DFT results

formula & symmetry & case & theory & result \\
\hline
NiAu$_{2}$Zn & P4mm & - & r2SCAN+rVV10 & density of states within about 0.2 eV of the Fermi level 0.373 states/eV per atom; mean Fermi velocity 6.733 10⁵ m/s \\
(0 1 0) TiNbMoCo surface & Imm2 & film thickness 4.3 Å & DFT (r2SCAN) & density of states within about 0.2 eV of the Fermi level 1.422 states/eV per atom \\